{"compound": "Li2SnTe3", "space_group": "No. 36", "method": "r2SCAN+rVV10", "calculated Eg^dir [eV]": 1.44}
{"compound": "LiOsO4", "space_group": "I-4m2", "method": "HSE06", "calculated Eg^dir [eV]": 1.95}
{"compound": "CN3P", "space_group": "No. 155", "method": "r2SCAN+rVV10", "calculated Eg^dir [eV]": 2.80}
{"compound": "F6K3Lu", "space_group": "No. 14", "method": "r2SCAN0", "calculated Eg^dir [eV]": 9.64, "calculated band-gap energy (incl. SOC) [eV]": 9.35, "calculated density [g/cc]": 3.76, "energy relative to the most stable decomposition products [meV per atom]": 13}
{"compound": "Al2CuSiTe6", "space_group": "No. 5", "method": "r2SCAN+rVV10", "calculated Eg^dir [eV]": 0.53}
{"compound": "Ga2N4W", "space_group": "No. 111", "method": "r2SCAN", "calculated Eg^dir [eV]": 1.46}
{"compound": "InO4Zn2", "space_group": "No. 2", "method": "r2SCAN+rVV10", "calculated Eg^dir [eV]": 1.38}
{"compound": "Ag2CuF6", "space_group": "P2/m", "method": "HSE06", "calculated Eg^dir [eV]": 1.93}